{"compound": "cobalt", "space_group": "#225", "system": "freestanding 1.73 nm thick membrane with (100) surface orientation, made, 10 atomic layers thick, [001] transport direction, T = 300 K", "method": "RPBE on rescaled PBEsol geometries", "remark": "not checked against measurements", "ballistic conductance per width [G₀/nm]": 32.9, "ballistic conductance per cross-sectional area [×10¹⁵ S/m²]": 1.43, "ratio to the bulk's ballistic conductance per area": 0.873, "ratio to the bulk's conductivity (at the same constant relaxation time)": 0.869, "share of the ballistic conductance in the majority spin channel [%]": 34}
{"compound": "reaction Zn(Me-amd)* → Zn* + Me-amd* on Ru(0001)", "system": "Me-amd: N,N'-dimethylacetamidinate", "method": "RPBE//rev-vdW-DF2", "activation barrier from the adsorbed reactant [eV]": 0.01}
{"compound": "rutile-type TiO2 with 1 Al and 1 V substituted on the Ti sublattice per 16-formula-unit cell", "system": "lowest in energy of the arrangements tried, relaxed to σ_ij = 0, Cm space group, indexed on the ideal rutile cell with a ≤ b", "method": "r2SCAN+rVV10", "remark": "not checked against measurements", "lattice constant a [Å]": 4.575, "lattice constant b [Å]": 4.575, "lattice constant c [Å]": 2.939, "volume per formula unit [Å³]": 30.76, "largest deviation of a cell angle from 90° [degrees]": 0.4}
{"compound": "(101) surface of α-cristobalite SiO2 with a single-silanol density of 4.9 nm⁻²", "system": "C atom (bonded to 3 H and In; one of 3 alike) of intact adsorbed InMe3, adsorbed at an areal density of 0.61/nm²", "method": "PBEsol ΔSCF on r2SCAN+rVV10 geometries", "remark": "its lab check passed, but had no case like this", "core-level C 1s binding energy (from the vacuum level of the adsorbate-free surface, calibrated to one measured line) [eV]": 288.68}
{"compound": "SrTiO3 (perovskite, 4 f.u. cell, 1 Zr in place of Ti)", "system": "(111) film clamped to the lattice of SrRuO3, space group P1, pseudocubic axes a ≤ b ≤ c, single domain at 0 K and fixed strain", "method": "LDA", "remark": "the same calculation in r2SCAN+rVV10 missed its lab check; for one orientation of the dopants; the cell is polar, so this may be a frozen ferroelectric's response; r2SCAN+rVV10 missed a lab check of how strain shifts anatase's soft mode; omits the quantum motion that keeps real SrTiO3 non-polar", "polarization induced by 1 MV/cm (normal to the film, in the softer sense) [μC/cm²]": 12.58, "energy density stored at 1 MV/cm (normal to the film, in the softer sense) [J/cm³]": 4.62}
{"compound": "8-layer stack of BN in Ab Bc Ca Ab Bc Ca Ab Bc stacking", "system": "registry given bottom first, anions in caps", "method": "r2SCAN+rVV10", "remark": "not checked against measurements", "share of the conduction band minimum on layer 3 from the bottom [%]": 0.00, "share of the conduction band minimum on layer 4 from the bottom [%]": 2, "share of the conduction band minimum on layer 5 from the bottom [%]": 10, "share of the conduction band minimum on layer 6 from the bottom [%]": 24, "share of the conduction band minimum on layer 7 from the bottom [%]": 37, "share of the conduction band minimum on layer 8 from the bottom [%]": 26}
{"compound": "hydroxylated anatase TiO2(001), with 4.7 terminal OH per nm²", "system": "O atom (in C9H21O6Ti; bonded to H and O; donating an H bond to O) of the adsorbed product of the step O-Ti(OiPr)3* + O3 → O-Ti(OiPr)2(OCMe2-OOOH)* (earlier: Ti(OiPr)4 binds at O-H and loses OiPr as iPrOH), coverage 0.78 per nm²", "method": "r2SCAN on r2SCAN+rVV10 geometries", "remark": "the real surface's full reconstruction is left out; the product may have lower forms; less sure, as electrons probably drifted into a level that the hole pulls down", "Bader charge of O (with the core hole, counting its charge) [e]": -0.34, "adsorbate's gain of Bader electrons with the core hole (which overstates the charge transfer)": 0.13}
{"compound": "Br_Mo in Mo(110) (site depth 4.4 Å)", "method": "rev-vdW-DF2", "remark": "this method missed its lab check on pure metals", "substitution energy (Br taken from gaseous HBr minus ½ H2, Mo returned to solid Mo) [eV]": 3.32}